First-principles data

formula & case & functional & Wiberg bond order from Al to the ligand's carboxyl O & Wiberg bond order from Al to the ligand's alcohol OH & lowest Wiberg bond order from Al to water & highest Wiberg bond order from Al to water \\
\hline
Al(C3H5O3)(H2O)4²⁺ (aq) & octahedral, singlet, ligand bound by 1 alcohol OH and 1 carboxyl O, protonated at coordinated alcohol O; ligand, in any protonation state: L-lactate & ωB97M-V/SMD//B3LYP-D4 with no outer waters & 0.44 & 0.36 & 0.36 & 0.38 \\